- LiNb₂O₅(110) surface in Cmcm: r²SCAN surface energy 0.85 J/m2
- monoclinic Y2O3 in C2/m: HSE06 theoretical least direct gap 5.81 eV; vs measured: Y2O3 (cubic, Ia-3): band gap = 5.6 eV
- K₂AgBiCl₆(111) surface in Fm3̄m: r2SCAN+rVV10 length of the adsorbed CO's bond 1.129 Å
- NiAs-type PtBi in P63/mmc, (11-20) surface: r²SCAN surface energy 0.68 J/m2